First-principles data

With r²SCAN, we obtain for Cu at the Pd position in Ag1 Pd1 Zn2 (space group P4/mmm) (1 of 8 replaced) (remark: doubtful: it includes the strain energy of another functional's geometry) an energy of substitution of 1.1 eV.